gaseous Pt(C2H5)I(PF3)3 | ωB97X-D3(BJ) | magnitude of the dipole moment: 3.61 D
gaseous Cu(NH2NH)(vtms), vtms: vinyltrimethylsilane, SiC5H12 | ωB97X-D3(BJ) | magnitude of the dipole moment: 1.75 D
gaseous BMe2(SiMe3), name: dimethyl(trimethylsilyl)borane | ωB97M-V without VV10//ωB97X-D3(BJ) | permanent electric dipole moment: 0.36 D
gaseous ScCl2(NEt2), name: dichloro(diethylamido)scandium | ωB97M-V without VV10//ωB97X-D3(BJ) | permanent electric dipole moment: 4.46 D
gaseous Ti(NH2NH)CpCl2 | ωB97X-D3(BJ) | magnitude of the dipole moment: 4.86 D
gaseous LaCl3(thf), name: trichloro(tetrahydrofuran)lanthanum | ωB97M-V without VV10//ωB97X-D3(BJ) | permanent electric dipole moment: 6.51 D
gaseous CuH(cod), cod: 1,5-cyclooctadiene | ωB97X-D3(BJ) | magnitude of the dipole moment: 5.58 D
gaseous Pt(vtms)(CO)2, name: dicarbonyl(vinyltrimethylsilane)platinum | ωB97M-V without VV10//ωB97X-D3(BJ) | permanent electric dipole moment: 0.62 D
gaseous RuO3(Si(CH3)3(O))Cl | ωB97X-D3(BJ) (remark: a species has a lower, rearranged form; a ground state's spin is unsure) | magnitude of the dipole moment: 2.22 D
an isolated pair of neutral Os and Hg atoms, lowest electronic state found, positive if the Hg end is positive | scalar-relativistic r2SCAN | electric dipole moment μ(r = 1 Å): -1.57 D | electric dipole moment μ(r = 1.1 Å): 1.12 D | electric dipole moment μ(r = 1.2 Å): 0.12 D | electric dipole moment μ(r = 1.3 Å): -0.31 D | electric dipole moment μ(r = 1.4 Å): 0.19 D | electric dipole moment μ(r = 1.5 Å): 0.81 D
gaseous Gd(C2H12B2N)3(thf) (C2H12B2N has SMILES [BH3-][N+]([BH3-])(C)C), from the crystal with space group Pca21, 8 formula units per primitive cell, an ordered model of a disordered crystal | rev-vdW-DF2 | dipole moment magnitude: 4.23 D | mean r(Gd–O): 2.490 Å | mean r(Gd–B): 2.795 Å
gaseous W(OOSi(OSiH3)3)F5 | ωB97X-D3(BJ) | magnitude of the dipole moment: 4.42 D
gaseous RuH(CH3)Cl2(CO)2 | ωB97X-D3(BJ) (remark: a species has a lower, rearranged form) | magnitude of the dipole moment: 5.76 D
gaseous Y(C11H21Si2)3 (C11H21Si2 has SMILES C[Si](C)(C)c1cc[c-]([Si](C)(C)C)c1), from the crystal with space group P21/c, 4 formula units per primitive cell | rev-vdW-DF2 | dipole moment magnitude: 0.04 D | mean r(Y–C): 2.708 Å
gaseous Zr(N(CH3)2)3(C2H5) | ωB97X-D3(BJ) | magnitude of the dipole moment: 1.43 D
gaseous Hf(HCOO)I3 | ωB97X-D3(BJ) | magnitude of the dipole moment: 2.91 D
gaseous Hf(SiF3)F3 | ωB97X-D3(BJ) (remark: a species has a lower isomer) | magnitude of the dipole moment: 2.47 D
gaseous RhH2(SiCl3)(CO)3 | ωB97X-D3(BJ) | magnitude of the dipole moment: 4.82 D